Simulation summary

We ran HSE on Si on C's site near the interface of SiO2 on 4H-SiC(1-100) (0.2 Å into the amorphous SiO2 from interface 1, at a site bonded to 1 O + 3 Si) (remark: one site in one model; includes a wider rearrangement of the stack; this method missed its lab check) and found that its effective correlation energy U (charge +1) is 0.72 eV.
We ran HSE on Ga on Hf's site in HfZrO4 (space group Pc) (net spin 2 μB at charge +1 and 1 μB at charge 0, in a metastable form at charge 0) (remark: the same atoms are lower as another defect; such values missed their lab check) and found that its effective phonon energy (charge +1, along the +1/0 configuration coordinate) is 27 meV, its relaxation energy (charge 0, from the geometry of charge +1) is 1.23 eV, its Huang Rhys factor (charge 0, from the geometry of charge +1) is 36, its effective phonon energy (charge 0, along the +1/0 configuration coordinate) is 29 meV and its emission width at 0 K (electron capture at charge +1) is 0.48 eV.
We ran HSE on Se_N in wurtzite aluminium nitride (remark: this method missed its lab check) and found that its highest stable charge is 1 e and its lowest stable charge is 0.00 e.
When MoOI4 adsorbed on Si-terminated tetragonal MoSi2(112) is calculated with detailed balance with unit sticking on r²SCAN+rVV10//rev-vdW-DF2 (remark: the same calculation in rev-vdW-DF2 missed its lab check on binding energies; the surface itself rearranges; some starts fell apart, so it may be short-lived), the log10 of the desorption rate constant in s⁻¹ (200 °C) is -30.8, the log10 of the desorption rate constant in s⁻¹ (300 °C) is -22.2 and the log10 of the desorption rate constant in s⁻¹ (400 °C) is -16.3.
When the gas-phase dissociative ionization e⁻ + Si(O)MeCl → SiOCl⁺ + CH3 + 2 e⁻ is calculated with B2GP-PLYP-D3(BJ)//ωB97X-D3(BJ) (remark: not checked against measurements), the thermochemical threshold energy at 0 K is 12.84 eV.
We ran r²SCAN on diffusion of Nb-site Ag via Nb vacancies in body-centered cubic columbium (path: the lowest for long-range travel) (remark: a rival form or path lies close; the same calculation in PBEsol missed its lab check) and found that its lowest principal value of the saddle's elastic dipole less the ground state's orientation average (positive if it expands the crystal) is -5.3 eV, its middle principal value of the saddle's elastic dipole less the ground state's orientation average (positive if it expands the crystal) is 4.3 eV and its highest principal value of the saddle's elastic dipole less the ground state's orientation average (positive if it expands the crystal) is 4.3 eV.
We ran r²SCAN+rVV10//rev-vdW-DF2 on CH3CH2CH2CH3 adsorbed on Si-terminated TiSi(210) (axes b < c < a) (remark: the same calculation in rev-vdW-DF2 missed its lab check on binding energies) and found that its harmonic free energy of adsorption at 10 Pa (200 °C) is 0.64 eV, its harmonic free energy of adsorption at 10 Pa (300 °C) is 0.87 eV and its harmonic free energy of adsorption at 10 Pa (400 °C) is 1.10 eV.
We ran r²SCAN+rVV10//rev-vdW-DF2 on transfer of the CH3NC(CH3)NCH2 ligand from adsorbed Rh(CH3NC(CH3)NCH2) to the Rh(111) surface, giving Rh* and CH3NC(CH3)NCH2* (remark: the same calculation in rev-vdW-DF2 missed its lab check; the slab's lower magnetic state isn't used) and found that its activation barrier from the adsorbed reactant is 0.35 eV.
We ran transition-state theory on ωB97M-V//r²SCAN+rVV10 on acetylacetone (enol) adsorbed on Si(100)-(2×1), with one H on each dimer atom (1.18 nm² cell, gas at 10 Pa) (remark: not checked against measurements) and found that its log10 of the equilibrium fractional coverage by the intact molecule, ignoring reactions (250 °C) is -8.5.
We ran r²SCAN on the Ti_Al-H_i pair in copper dialuminide (space group No. 140) (θ phase structure, 96-site supercell, 3.87 Å apart, sharing 1 host neighbour, H beside 2 Al) and found that its shortest H-Al distance is 1.64 Å.
When Al-site vanadium in α-aluminum(III) oxide is calculated with HSE (remark: this method missed its lab check), the highest stable charge is 2 e and the lowest stable charge is -1 e.
When an O atom (bonded to 4 Al at 1.80 to 2.04 Å; 4.4 Å from the defect's centre; 4.1 Å into the amorphous Al2O3 from the interface) at an O vacancy (charge +2; 3.1 Å into the amorphous Al2O3 from the interface) in a stack of amorphous ZrO2 on an amorphous Al2O3 substrate is calculated with r²SCAN ΔSCF on HSE06 geometries (remark: atoms' shifts narrowly missed their lab check; one small model of the interface; includes a wider rearrangement of the stack; atoms move off their sites; the defect has rebonded away from its first site; not converged with the cell's size), the core-level O 1s binding-energy shift (relative to the same atom without the defect) is 1.08 eV.
We ran GGA-PBEsol on Ca-alloyed SrHfO3 perovskite with 4 Ca on the Sr sublattice per 8 formula units (single SQS, zero stress, space group Pm, pseudocubic axes a ≤ b ≤ c) (remark: not checked against measurements; the perovskite cell's tilts and polarity may come from its cation order) and found that its mean bond angle at the anions that join octahedra is 150.7 degrees and its largest deviation of a cell angle from 90° is 1.1 degrees.
When a Hf atom (bonded to 6 O at 1.96 to 2.47 Å; 3.4 Å from the defect's centre; 1.0 Å into the amorphous HfO2 from the interface) at an O vacancy with added NH (charge +2; 1.3 Å into the amorphous In2O3 from the interface) in a stack of amorphous HfO2 on an amorphous In2O3 substrate is calculated with HSE06 ΔSCF (remark: atoms' shifts narrowly missed their lab check; one small model of the interface; includes a wider rearrangement of the stack; the frozen core made Hf's shifts 21% too large in test molecules), the core-level Hf 4f binding-energy shift (relative to the mean line inside the amorphous HfO2 without the defect) is 0.16 eV.
When a surface Zn atom (bonded to 3 O, and to N of the adsorbate; 1.5 Å below the adsorbate-free surface's top heavy atom; one of 2 alike) beside intact adsorbed SiMe2(NMe2)2 on bare a-InGaZnO4 surface (coverage 0.86 × 10¹⁴ cm⁻²) is calculated with r²SCAN ΔSCF on r²SCAN+rVV10 geometries (remark: its lab check passed, but had no case like this; one small patch, and a learned potential made the glass), the core-level Zn 2p3/2 binding-energy shift (relative to the substrate's own line) is 0.32 eV, the initial-state part of the Zn 2p3/2 shift (relative to the substrate's own line) is 0.31 eV and the final-state (screening) part of the Zn 2p3/2 shift (relative to the substrate's own line) is 0.01 eV.
We ran RPBE on PBEsol geometries on the Ir monovacancy at a 90° (edge) 1/2⟨110⟩ dislocation in iridium (space group No. 225) (slip vector 1/2⟨110⟩ on (111), line sense along ⟨112⟩, one defect per 9.4 Å of dislocation length) (remark: the same calculation in r2SCAN missed its lab check in other metals) and found that its binding energy to the dislocation (positive if they attract) is 0.86 eV.
We ran r²SCAN on an O atom (bonded to 2 Ga and 1 Zn; 3.74 Å from the defect) at an O vacancy (charge +2; the missing O was bonded to 1 Ga and 2 Zn; nearest metals Zn at 2.4 Å, Zn at 2.6 Å, Ga at 2.8 Å, Ga at 3.4 Å and Ga at 3.4 Å) in non-crystalline In–Ga–Zn oxide with [In]:[Ga]:[Zn] = 1:3:2 (remark: such values missed their lab check; a learned potential made the glass) and found that its quadrupole coupling C_Q of ¹⁷O is 6.46 MHz and its field-gradient asymmetry η is 0.39.
When V_O–C_N in disilicon dinitride oxide (space group No. 36) (charge 0, spin 1/2, about C1 symmetry, nucleus: O with 2 Si at 1.63 Å, 2.89 Å from the atom with the most spin) is calculated with r²SCAN on HSE06 geometries, the quadrupole coupling eQVzz/h of ¹⁷O is -5.23 MHz and the net spin on the atom (in its Voronoi cell) is 0.017 electrons.
We ran r²SCAN on N_i in wurtzite gallium mononitride (space group No. 186) (charge -1, Cs symmetry, local vibrational mode: the 2nd highest of 5, mostly of atoms other than the defect's N) and found that its harmonic wavenumber is 916 cm-1 and its harmonic wavenumber (¹⁵N in place of ¹⁴N at an N 1.45 Å from the defect's N) is 889 cm-1.
When a single gold atom on the (111) face of silver is calculated with r²SCAN+rVV10, the distance to the nearest Ag atom (at the easiest hop's saddle) is 2.64 Å, the height above the clean surface's outermost atom (at the easiest hop's saddle) is 2.02 Å, the Bader charge (at the easiest hop's saddle) is -0.32 e and the magnitude of its Hirshfeld spin moment (at the easiest hop's saddle) is 0.00 μB.
We ran rev-vdW-DF2 on the band of the Hf-O stretch of OH bonded to Hf (the lower in wavenumber of 2 such; one mode per cell) at the reacting site after the step Hf-O-H* + SiCl4 → Hf-O-SiCl3* + HCl (earlier: HfCl4 binds at O-H and loses Cl as HCl, then H2O replaces the grafted group's Cl with OH, releasing HCl (three times)) on α-cristobalite SiO2(101) surface with 4.9 single silanol groups per nm² (cell covering 1.6 square nanometres) (remark: the product may have lower forms) and found that its mean length of the stretching bonds is 2.022 Å.
When Li and Ga co-doped wurtzite ZnO (4.17% and 4.17% of cation sites, respectively) (σ = 0, monodomain, single SQS configuration, Zn44Li2Ga2O48) is calculated with r²SCAN+rVV10 (remark: not checked against measurements), the elastic constant C11 is 204 GPa, the elastic constant C12 is 126 GPa, the elastic constant C13 is 111 GPa, the elastic constant C33 is 213 GPa and the elastic constant C44 is 37 GPa.
When CH3N(ads) → CH3(ads) + N(ads) on Ti5Si3(0001) with mixed Si/Ti termination is calculated with rev-vdW-DF2 (remark: the program warned about an electronic state), the C-N distance in the transition state (breaking bond) is 2.08 Å, the magnitude of the transition state's imaginary frequency (rigid slab) is 499 cm-1, the net Bader charge on the adsorbate in the transition state is -1.37 e and the zero-point correction to the forward barrier is -0.12 eV.
When O-substituted wurtzite Al0.75Sc0.25N (anion-site fraction 6.25%) with compensating cation vacancies (cation-site fraction 2.08%) ((0001) film, in-plane biaxial strain -1%, a single quasi-random Al35Sc12N45O3 configuration) is calculated with r²SCAN+rVV10, the mean Born effective charge of Al (perpendicular to c) is 2.60 e, the mean Born effective charge of Al (along c) is 2.70 e, the mean Born effective charge of Sc (perpendicular to c) is 3.02 e, the mean Born effective charge of Sc (along c) is 3.24 e, the mean Born effective charge of N (perpendicular to c) is -2.69 e and the mean Born effective charge of N (along c) is -2.77 e.